crystal	case	functional	remark	basal-plane high-frequency permittivity ε_∞,11, 3 ∥ c	high-frequency dielectric constant parallel to the c axis
wurtzite-type Ga₀.₇₅Sc₀.₂₅N with boron substituted on 4.17% of the cation sites	σ = 0, single SQS configuration, Ga₃₄Sc₁₂B₂N₄₈	r2SCAN+rVV10	this method missed its lab check	5.72	5.90
wurtzite-type GaN with dysprosium substituted on 33.3% of the cation sites	σ = 0, single SQS configuration, Ga₃₂Dy₁₆N₄₈	r2SCAN	the same calculation in r2SCAN+rVV10 missed its lab check	6.07	6.13
wz-AlN containing Mg and Zr at overall cation-site fractions of 12.5% and 12.5%, with both dopants limited to every other (0001) cation layer	supercell of Al₃₆Mg₆Zr₆N₄₈, σ_ij = 0 for all components	LDA	the same calculation in r2SCAN+rVV10 missed its lab check	5.17	5.33
scandium-doped wurtzite AlN, 50% of cation sites, column-ordered along the c direction	supercell of Al₂₄Sc₂₄N₄₈, σ_ij = 0 for all components	HSE06	the same calculation in r2SCAN+rVV10 missed its lab check	5.03	5.27
wurtzite GaN with Zn on 16.7% of the cation sites and Si on 16.7% of the cation sites	(0001) film at -2% biaxial strain, one quasi-random Ga32Zn8Si8N48 cell	PBEsol	the same calculation in r2SCAN+rVV10 missed its lab check	5.67	6.02
wurtzite-phase Al₀.₆₇Sc₀.₃₃N in which 2.08% of the anions are replaced by carbon and 2.08% by oxygen	σ = 0, single SQS configuration, Al₃₂Sc₁₆CN₄₆O	LDA	the same calculation in r2SCAN+rVV10 missed its lab check	5.39	5.77
AlN (wurtzite), Mg content 16.7% and Ta content 8.33% of cation sites	(0001) thin film under +3% biaxial strain, one quasirandom Al₃₆Mg₈Ta₄N₄₈ supercell	r2SCAN	the same calculation in r2SCAN+rVV10 missed its lab check	4.62	4.87
wurtzite AlN with B on 8.33% of the cation sites	(0001) film at -2% biaxial strain, one quasi-random Al44B4N48 cell	r2SCAN+rVV10	this method missed its lab check	4.21	4.47